DFT-r2SCAN run on monoclinic NdBi2TiNbO9 [P21], (112)-oriented surface finished: surface energy per unit area = 0.97 J/m2
DFT-r2SCAN run on orthorhombic rubidium graphite [Fddd], (001)-oriented surface finished: surface energy per unit area = 0.19 J/m2
DFT-r2SCAN run on orthorhombic SrIrIn2 [Cmcm], (170)-oriented surface finished: surface energy per unit area = 0.85 J/m2
DFT-PBEsol run on orthorhombic Nb4AlC2 [Cmcm], (023)-oriented surface finished: surface energy per unit area = 2.56 J/m2
DFT-r2SCAN run on monoclinic La3Au7Ge4 [C2/m], (100)-oriented surface finished: surface energy per unit area = 0.89 J/m2
r²SCAN+rVV10 run on CsSb2S4 [P-1], (110) surface finished: surface energy per unit area = 0.31 J/m2
DFT-r2SCAN run on orthorhombic ThFeAl4 [Pmma], (012)-oriented surface finished: surface energy per unit area = 1.49 J/m2
DFT-r2SCAN run on DyAgO2 [R-3m], (01-15) surface finished: surface energy per unit area = 1.03 J/m2